formula; symmetry; case; method; minimum Mo–Al interatomic distance in charge state +3 [Å]; minimum Mo–Al interatomic distance in charge state +2 [Å]; minimum Mo–Al interatomic distance in charge state +1 [Å]; minimum Mo–Ga interatomic distance in charge state 0 [Å]
GaAl3P4; P-43m; Mo in an interstitial position (Mo_i), an ordered alloy; DD-RSH-CAM; 2.64; 2.56; 2.55; 2.51